Simulation summary

crystal, space group, functional, result, experiment
PtAg₂F, No. 166, r2SCAN, volumetric mass density 12.19 g/cc; D(EF) 0.236 per eV per atom, -
Ni₂AlSn₂, No. 164, PBEsol, volumetric mass density 7.69 g/cc; energy above the lowest-energy combination of other phases 151 meV per atom; D(EF) 0.60 per eV per atom, -
BiScO₄, No. 65, r2SCAN+rVV10, volumetric mass density 6.88 g/cc; crystal binding energy relative to isolated atoms 5.20 eV per atom, -
Sr₃LaH₉, No. 123, r2SCAN, volumetric mass density 3.60 g/cc; crystal binding energy relative to isolated atoms 2.97 eV per atom, -
Sc₃Zr₄Hg₄B₁₂, No. 164, r2SCAN, volumetric mass density 8.07 g/cc; energy above the lowest-energy combination of other phases 27 meV per atom; crystal binding energy relative to isolated atoms 5.65 eV per atom; D(EF) 0.21 per eV per atom, -
Mg₃TeO₆, No. 146, r2SCAN, volumetric mass density 4.65 g/cc; energy above the lowest-energy combination of other phases 10 meV per atom; crystal binding energy relative to isolated atoms 4.77 eV per atom, "Mg3TeO6 (R-3): density 4.45 g/cm³ (single crystal, X-ray density, X-ray diffraction)"
Sr4Sb2Te, I-42d, r2SCAN+rVV10, volumetric mass density 4.87 g/cc; crystal binding energy relative to isolated atoms 3.78 eV per atom, -
Rb₃Al₂Si₂, No. 139, r2SCAN+rVV10, volumetric mass density 2.28 g/cc; energy above the lowest-energy combination of other phases 36 meV per atom; crystal binding energy relative to isolated atoms 2.87 eV per atom; D(EF) 0.28 per eV per atom, -
Bi3Sb2Br2F13, Cc, r2SCAN+rVV10, volumetric mass density 6.58 g/cc; energy above the lowest-energy combination of other phases 20 meV per atom; crystal binding energy relative to isolated atoms 3.73 eV per atom, -
LuNiB₄, No. 55, r2SCAN, volumetric mass density 8.34 g/cc; energy above the lowest-energy combination of other phases -8 meV per atom; crystal binding energy relative to isolated atoms 6.22 eV per atom; D(EF) 0.29 per eV per atom, -
Bi₂Te, No. 164, r2SCAN+D4, volumetric mass density 8.53 g/cc; D(EF) 0.042 per eV per atom, -
Ag₈Cu₈AuAl₁₅S₃₂, No. 81, r2SCANh, volumetric mass density 3.93 g/cc, -